{"compound": "cubic WC", "system": "same cell size and shape as TaC", "method": "DFT-r2SCAN", "remark": "without LO-TO splitting", "highest-frequency Γ mode without LO–TO splitting [cm^-1]": 271}
{"compound": "Ga2TeSe", "space_group": "P6_3mc", "system": "ε_biax = +1.6% in the (0001) plane", "method": "r2SCAN+D3(BJ)", "remark": "without LO-TO splitting", "highest-frequency Γ mode without LO–TO splitting [cm^-1]": 294}
{"compound": "Cs3Cu2Cl3IBr", "space_group": "I-4m2", "method": "PET-MAD-S 1.6 (machine-learned potential)", "remark": "without LO-TO splitting", "highest-frequency Γ mode without LO–TO splitting [cm^-1]": 253}
{"compound": "B2 HfRu", "space_group": "Pm-3m", "system": "uniaxial [111] strain of +1.5%", "method": "DFT-PBEsol", "remark": "without LO-TO splitting", "highest-frequency Γ mode without LO–TO splitting [cm^-1]": 173}
{"compound": "ZrVCu2Sn4", "space_group": "P4mm", "method": "DFT-PBEsol", "remark": "without LO-TO splitting", "highest-frequency Γ mode without LO–TO splitting [cm^-1]": 214}
{"compound": "lonsdaleite (C)", "space_group": "P6_3/mmc", "method": "PET-MAD-S 1.6 (machine-learned potential)", "remark": "without LO-TO splitting", "highest-frequency Γ mode without LO–TO splitting [cm^-1]": 1268, "observed": "C (diamond, Fd-3m): highest zone-centre phonon 1332 cm⁻¹ (single crystal, T2g, Raman)"}
{"compound": "RbTaI6", "space_group": "R-3m", "method": "DFT-PBEsol", "remark": "doubtful: it relaxed to a cell whose proportions differ from the given one's by over 8%; without LO-TO splitting", "highest-frequency Γ mode without LO–TO splitting [cm^-1]": 163}
{"compound": "PtPd5", "space_group": "C2/m", "method": "EAM (force field)", "remark": "without LO-TO splitting", "highest-frequency Γ mode without LO–TO splitting [cm^-1]": 218}